At the DFT-HSE06 level, Ba₂AgCuAs₂ in P-6m2 shows a calculated band gap of 0.59 eV.
According to EAM (force field), Ag₅Cu₃ in P4/mmm ([110] axis strained uniaxially by +1.5%) (remark: without LO-TO splitting) has a highest zone-center phonon of 236 cm⁻¹.